First-principles data

| Crystal | Symmetry | Case | Theory | Result |
|---|---|---|---|---|
| hexagonal Zr5CdPb3 | P63/mcm | - | LAK | DOS near EF (about ±0.4 eV) 0.695 states/eV per atom |
| monoclinic Sn2Si6C7Ge | Cm | - | HSE06 | DOS near EF (about ±0.4 eV) 0.037 states/eV per atom |
| rhombohedral ScZrPSe | R3m | neutral phosphorus-on-selenium antisite defect, supercell of 52 atoms | r2SCAN | DOS near EF (about ±0.4 eV) 0.324 states/eV per atom |
| cubic CrRh7 | Fm-3m | - | HSE06 | DOS near EF (about ±0.4 eV) 0.767 states/eV per atom; spin polarization near the Fermi level 11.17 %; maximum spin magnetic moment on a single atom 3.388 μ_B |